With r2SCAN-D4/SMD//B3LYP-D4, we obtain for OH⁻-mediated scission of the Si–As bond in SiF₃–AsH₂ in water (Si:As cluster model) (3 further explicit waters, etchant at 1 mol/L, associative path) (remark: this method missed its lab check; no saddle was found, so a constrained structure stands in for it) a Gibbs free energy difference ΔG at 25 °C of transition state 1 (Si-O formation accompanied by H transfer) with respect to the sum of the isolated reactants of 39.0 kJ mol⁻¹. With r2SCAN+rVV10, we obtain for a single tungsten adatom on copper (100) subjected to 3% in-plane biaxial compression (remark: not checked against measurements; the adatom is metastable, as it's lower once it enters or rearranges the surface; functionals disagree on its spin) an activation energy for adatom hopping along the easiest direction of 0.603 eV and a surface exchange barrier of 0.745 eV. With r²SCAN, we obtain for a Ga atom (with a share of the trapped electrons; neighbours O at 1.87, 1.89 and 1.91 Å; nearest metal In at 2.62 Å; 1.72 Å from the defect) at an O vacancy holding one H (charge -1; as H on metal; the missing O was bonded to 1 In and 2 Ga; nearest metals Ga at 1.7 Å, In at 1.8 Å, Ga at 2.1 Å, Ga at 3.0 Å and Ga at 3.5 Å) in amorphous In-Ga-Zn-O (In:Ga:Zn = 2:3:1) (remark: not checked against measurements; a learned potential made the glass; the structure isn't a minimum in HSE06; metals trap two of the electrons, and in HSE06 such forms are almost never as stable as charge +1; includes a lasting rearrangement of the glass; without the cell's charged background, about 0.2 eV higher per unit of positive charge; with the core hole its sign may differ) a Ga 1s XPS binding energy shift (initial-state approximation) referenced to the mean of all Ga sites in the defect-free film of 0.11 eV and an initial-state ΔBE(Ga 1s) vs. the same atom without the defect of 0.02 eV. With r2SCAN ΔSCF, we obtain for an O atom (neighbours Ga at 1.85 Å (which has 4 O), Zn at 2.04 Å (4 O), In at 2.11 Å (5 O), Zn at 2.26 Å (4 O); 3.52 Å from the defect) at an O vacancy (charge +2; the missing O was bonded to 1 In, 1 Ga and 1 Zn; nearest metals Ga at 1.8 Å, Zn at 2.1 Å, In at 2.4 Å, Zn at 3.3 Å and In at 3.4 Å) in amorphous In-Ga-Zn oxide (In:Ga:Zn = 5:1:3) (remark: not checked against measurements; a learned potential made the glass; without the cell's charged background, about 0.2 eV higher per unit of positive charge) a ΔBE(O 1s) relative to the O mean in the defect-free film of 0.44 eV.